amorphous indium-gallium oxide (2:1 In:Ga), H atom (of a hydroxyl; nearest O at 0.967 and 2.36 Å; its O has Ga at 2.18 Å (which has 6 O), In at 2.22 Å (5 O), In at 2.45 Å (6 O)) at an O vacancy holding two H (charge +2; as one H on metal and a hydroxyl; the missing O was bonded to 2 In and 1 Ga; nearest metals Ga at 1.9 Å, In at 2.2 Å, In at 2.2 Å, In at 3.4 Å and In at 3.7 Å) by LAK on r²SCAN geometries (remark: such values missed their lab check, which had only other elements; a learned potential made the glass) → C_Q(²H) 0.303 MHz, quadrupolar asymmetry 0.01
amorphous indium-gallium oxide (1:1 In:Ga), H atom (neighbours Ga at 1.56 Å (which has 3 O), Ga at 2.08 Å (4 O); nearest O at 2.39 and 2.51 Å) at an O vacancy with one H 3.0 Å away (charge +1; as H on metal; the missing O was bonded to 2 In and 2 Ga; the metals nearest to the vacant site are In at 2.2 Å, Ga at 2.4 Å, Ga at 2.4 Å, In at 2.8 Å and Ga at 3.4 Å) by LAK on r²SCAN geometries (remark: such values missed their lab check, which had only other elements; a learned potential made the glass) → C_Q(²H) 0.080 MHz, quadrupolar asymmetry 0.20
amorphous In-Ga-Zn oxide (In:Ga:Zn = 2:1:3), H atom (neighbours In at 1.74 Å (which has 5 O); nearest O at 2.46 and 2.51 Å) at an O vacancy holding one H (charge -1; as H on metal; the missing O was bonded to 1 In, 1 Ga and 1 Zn; nearest metals Zn at 1.7 Å, Ga at 1.7 Å, In at 2.3 Å, In at 2.8 Å and Zn at 3.2 Å) by LAK on r²SCAN geometries (remark: such values missed their lab check, which had only other elements; a learned potential made the glass; it may ionize in a larger cell; metals trap two of the electrons, and in HSE06 such forms are almost never as stable as charge +1) → C_Q(²H) 0.064 MHz, quadrupolar asymmetry 0.07
InGaZnO4 (amorphous, quench rate = 270 K/ps), H atom (of a hydroxyl; nearest O at 0.984 and 1.76 Å; its O has Zn at 1.97 Å (which has 4 O), Zn at 2.06 Å (4 O), Ga at 2.10 Å (5 O)) at interstitial H (charge +1; as a hydroxyl; nearest metals Zn at 2.3 Å, Zn at 2.5 Å, Ga at 2.7 Å, Ga at 3.0 Å and In at 3.0 Å) by HSE06 on r²SCAN geometries (remark: such values missed their lab check, which had only other elements; a learned potential made the glass) → C_Q(²H) 0.237 MHz, quadrupolar asymmetry 0.05
amorphous gallium-zinc oxide (1:1 Ga:Zn), H atom (neighbours Zn at 1.64 Å (which has 3 O), Ga at 1.77 Å (4 O); nearest O at 2.46 and 2.48 Å) at interstitial H (charge -1; as H on metal; nearest metals Zn at 1.6 Å, Ga at 1.8 Å, Zn at 2.4 Å, Ga at 3.0 Å and Zn at 3.1 Å) by HSE06 on r²SCAN geometries (remark: such values missed their lab check, which had only other elements; a learned potential made the glass; usually not the lowest form at this charge) → C_Q(²H) 0.056 MHz, quadrupolar asymmetry 0.51
amorphous gallium-zinc oxide (1:5 Ga:Zn), H atom (neighbours Ga at 1.71 Å (which has 3 O), Zn at 1.83 Å (3 O), Zn at 2.23 Å (4 O); nearest O at 2.40 and 2.59 Å) at an O vacancy holding one H (charge -1; as H on metal; the missing O was bonded to 2 Ga and 1 Zn; nearest metals Ga at 1.4 Å, Ga at 1.6 Å, Zn at 1.7 Å, Zn at 3.2 Å and Zn at 3.3 Å) by LAK on r²SCAN geometries (remark: such values missed their lab check, which had only other elements; a learned potential made the glass; it may ionize in a larger cell; metals trap two of the electrons, and in HSE06 such forms are almost never as stable as charge +1) → C_Q(²H) 0.035 MHz, quadrupolar asymmetry 0.58
amorphous In-Ga-Zn oxide (In:Ga:Zn = 3:1:1), H atom (neighbours In at 1.97 Å (which has 5 O), In at 2.05 Å (5 O); nearest O at 2.55 and 2.66 Å) at an O vacancy holding one H (charge +1; as H on metal; the missing O was bonded to 3 In; nearest metals In at 2.0 Å, In at 2.1 Å, In at 2.3 Å, Zn at 2.8 Å and Ga at 3.3 Å) by LAK on r²SCAN geometries (remark: such values missed their lab check, which had only other elements; a learned potential made the glass; includes a lasting rearrangement of the glass) → C_Q(²H) 0.050 MHz, quadrupolar asymmetry 0.05
amorphous gallium-zinc oxide (1:2 Ga:Zn), H atom (of a hydroxyl; nearest O at 0.971 and 1.97 Å; its O has Zn at 1.93 Å (which has 4 O), Zn at 1.97 Å (3 O)) at interstitial H (charge -1; as a hydroxyl; nearest metals Zn at 2.4 Å, Zn at 2.5 Å, Zn at 2.6 Å, Zn at 2.6 Å and Ga at 3.2 Å) by HSE06 on r²SCAN geometries (remark: such values missed their lab check, which had only other elements; a learned potential made the glass; metals trap two of the electrons, and in HSE06 such forms are almost never as stable as charge +1; includes a lasting rearrangement of the glass) → C_Q(²H) 0.277 MHz, quadrupolar asymmetry 0.03
amorphous In-Ga-Zn oxide (In:Ga:Zn = 2:3:1), H atom (neighbours Ga at 1.62 Å (which has 3 O), In at 2.42 Å (5 O); nearest O at 2.85 and 2.86 Å) at an O vacancy holding one H (charge +1; as H on metal; the missing O was bonded to 2 In and 2 Ga; nearest metals Ga at 1.9 Å, In at 2.3 Å, Ga at 2.5 Å, In at 2.8 Å and Ga at 3.6 Å) by LAK on r²SCAN geometries (remark: such values missed their lab check, which had only other elements; a learned potential made the glass) → C_Q(²H) 0.069 MHz, quadrupolar asymmetry 0.04
amorphous indium-zinc oxide (5:1 In:Zn), H atom (neighbours In at 2.02 Å (which has 5 O), In at 2.13 Å (4 O), In at 2.40 Å (5 O); nearest O at 2.56 and 2.69 Å) at an O vacancy holding one H (charge +1; as H on metal; the missing O was bonded to 4 In; nearest metals In at 2.1 Å, In at 2.2 Å, In at 2.2 Å, In at 2.4 Å and In at 3.8 Å) by LAK on r²SCAN geometries (remark: such values missed their lab check, which had only other elements; a learned potential made the glass; includes a lasting rearrangement of the glass) → C_Q(²H) 0.036 MHz, quadrupolar asymmetry 0.09
amorphous InGaZnO_x (In/Ga/Zn molar ratio 1/1/2), H atom (neighbours Ga at 1.63 Å (which has 3 O), Zn at 1.92 Å (3 O); nearest O at 2.82 and 2.86 Å) at an O vacancy holding one H (charge +1; as H on metal; the missing O was bonded to 2 Ga and 1 Zn; nearest metals Ga at 1.8 Å, Zn at 2.2 Å, Ga at 2.9 Å, Zn at 3.1 Å and Zn at 3.2 Å) by r2SCAN (remark: such values missed their lab check, which had only other elements; a learned potential made the glass; includes a lasting rearrangement of the glass) → C_Q(²H) 0.072 MHz, quadrupolar asymmetry 0.12
amorphous InGaZnO_x (In/Ga/Zn molar ratio 1/1/4), H atom (neighbours Ga at 1.63 Å (which has 3 O), Zn at 1.84 Å (3 O); nearest O at 2.80 and 2.82 Å) at an O vacancy holding two H (charge 0; as two H on metals; the missing O was bonded to 1 In, 1 Ga and 2 Zn; nearest metals Ga at 1.8 Å, Zn at 2.1 Å, In at 2.4 Å, Zn at 2.6 Å and Ga at 3.3 Å) by LAK on r²SCAN geometries (remark: such values missed their lab check, which had only other elements; a learned potential made the glass) → C_Q(²H) 0.065 MHz, quadrupolar asymmetry 0.37
amorphous In-Ga oxide (In:Ga = 3:1), H atom (neighbours In at 1.70 Å (which has 4 O), In at 2.03 Å (4 O); nearest O at 2.30 and 2.52 Å) at an O vacancy with one H 2.3 Å away (charge -1; as H on metal; the missing O was bonded to 4 In; the metals nearest to the vacant site are Ga at 1.6 Å, In at 2.2 Å, In at 2.3 Å, In at 2.6 Å and In at 3.7 Å) by LAK on r²SCAN geometries (remark: such values missed their lab check, which had only other elements; a learned potential made the glass; it may ionize in a larger cell; metals trap two of the electrons, and in HSE06 such forms are almost never as stable as charge +1) → C_Q(²H) 0.087 MHz, quadrupolar asymmetry 0.14
amorphous indium-zinc oxide (1:5 In:Zn), H atom (of a hydroxyl; nearest O at 1.025 and 1.49 Å; its O has Zn at 1.94 Å (which has 4 O), In at 2.02 Å (4 O)) at an O vacancy holding two H (charge +2; as one H on metal and a hydroxyl; the missing O was bonded to 2 In and 2 Zn; nearest metals Zn at 1.9 Å, Zn at 1.9 Å, In at 2.6 Å, In at 2.9 Å and Zn at 3.3 Å) by r2SCAN (remark: such values missed their lab check, which had only other elements; a learned potential made the glass) → C_Q(²H) 0.143 MHz, quadrupolar asymmetry 0.20
amorphous indium-zinc oxide (1:3 In:Zn), H atom (neighbours In at 1.76 Å (which has 4 O); nearest O at 2.56 and 2.76 Å) at interstitial H (charge -1; as H on metal; nearest metals In at 1.8 Å, Zn at 2.5 Å, Zn at 2.6 Å, Zn at 2.7 Å and Zn at 3.2 Å) by r2SCAN (remark: such values missed their lab check, which had only other elements; a learned potential made the glass; usually not the lowest form at this charge) → C_Q(²H) 0.055 MHz, quadrupolar asymmetry 0.12
amorphous gallium-zinc oxide (5:1 Ga:Zn), H atom (neighbours Ga at 1.57 Å (which has 3 O), Ga at 2.18 Å (4 O); nearest O at 2.48 and 2.58 Å) at an O vacancy holding two H (charge +2; as one H on metal and a hydroxyl; the missing O was bonded to 2 Ga and 1 Zn; nearest metals Ga at 1.8 Å, Ga at 2.1 Å, Zn at 2.5 Å, Ga at 2.9 Å and Ga at 3.1 Å) by r2SCAN (remark: such values missed their lab check, which had only other elements; a learned potential made the glass) → C_Q(²H) 0.085 MHz, quadrupolar asymmetry 0.03